First-principles data

crystal; symmetry; system; functional; result
ScZnGa2; R-3m; -; PET-MAD-S 1.6 (machine-learned potential); volume 18 Å³ per atom
HfMn3Ti2V6; Immm; -; DFT (r2SCAN); "density 7.574 g/cm³; mean distance to the nearest neighbour 2.501 Å; lattice constant a 4.207 Å; lattice constant b 8.710 Å; lattice constant c 8.912 Å; mean distance from Ti to its 14 nearest neighbours 2.769 Å"
P2Sr3; C2/m; -; hybrid DFT (HSE06); volume 33 Å³ per atom
rock salt CdS; Fm-3m; biaxially strained by +1% in the (110) plane; hybrid DFT (HSE06); lowest optical phonon at the zone centre (negative if imaginary) 103.8 cm⁻¹